Simulation summary

CHGNet 0.3.0 (machine-learned potential) predicts that a (001)-oriented surface of VAlF5 (space group Immm, #71) (3.8 Å film) has an E_surf of 0.94 J/m^2.
EAM (force field) predicts that a (10-10)-oriented surface of Fe3Co2Pt (space group P-3m1, #164) (14.0 Å film) has an E_surf of 2.28 J/m^2.
optB88-vdW predicts that the (10-10) surface of BaMgAu2Zn2 (space group P-3m1) (15.6 Å film) has a density of states within about 0.2 eV of the Fermi energy of 0.464 states/eV per atom.
optB88-vdW predicts that PtCu4Ga (space group P-3m1, #164) has a density of states within about 0.2 eV of the Fermi energy of 0.320 states/eV per atom.